DFT results

formula & space group & case & theory & remark & result \\
\hline
Zn$_3$Ca$_2$Sr$_2$ & R$\bar{3}$m & neutral Ca interstitial, 28-atom cell & GGA-PBEsol & - & density of states within about 0.4 eV of the Fermi level 0.803 states/eV per atom \\
Sc$_8$SiAs$_3$Te$_4$ & R$\bar{3}$m & - & r2SCAN+SOC & - & density of states within about 0.4 eV of the Fermi level 0.402 states/eV per atom \\
Co$_4$VHf & F$\bar{4}$3m & - & HSE & - & density of states within about 0.4 eV of the Fermi level 0.419 states/eV per atom; spin polarisation near the Fermi level -21.82 %; largest spin moment on one atom 1.684 μB \\
SrLaCu2Sb2 & P-3m1 & Ca substituting for La, 1 in 4 & r2SCAN+SOC & - & density of states within about 0.4 eV of the Fermi level 0.351 states/eV per atom \\
Sn$_3$AlAuAg$_{11}$ & P4/mmm & - & r²SCAN & doubtful & density of states within about 0.4 eV of the Fermi level 0.265 states/eV per atom \\
WPO$_4$F & C2/c & neutral missing F atom, 28-atom cell & r2SCAN+rVV10 & - & density of states within about 0.4 eV of the Fermi level 0.470 states/eV per atom \\
Pb$_2$Ti$_6$O & P$\bar{3}$m1 & Ge substitutional on Pb, 1 in 6 & LDA & - & density of states within about 0.4 eV of the Fermi level 1.021 states/eV per atom \\
Ru$_6$CaP$_4$ & P$\bar{6}$m2 & S substitutional on P (9-fold site), 1 in 12 & r²SCAN & - & density of states within about 0.4 eV of the Fermi level 0.500 states/eV per atom \\
TaZr$_2$HfN$_4$ & P3m1 & neutral missing Ta atom, 32-atom cell & GGA-PBEsol & - & density of states within about 0.4 eV of the Fermi level 0.303 states/eV per atom \\
BaCa3Al8 & Cm & - & HSE & - & density of states within about 0.4 eV of the Fermi level 0.432 states/eV per atom \\
Cu$_9$Ni$_3$Y & P$\bar{1}$ & - & r2SCAN+rVV10 & - & density of states within about 0.4 eV of the Fermi level 0.503 states/eV per atom \\
Nb3Rh & Pm-3n & Sb substituting for Nb, 1 in 24 & BEEF-vdW & - & density of states within about 0.4 eV of the Fermi level 0.917 states/eV per atom \\